Calculations on Ag7Au3 [C2/m, #12] with OFR2 yield an electronic DOS in a window of about ±0.2 eV centered on the Fermi energy of 0.276 states/eV per atom.
Calculations on ThTl2Au2Te4 [C2/m] with DFT-HSE06 yield a calculated widest gap in the density of states around E_F of 0.985 eV and a calculated energy gap between occupied and unoccupied states of 0.985 eV.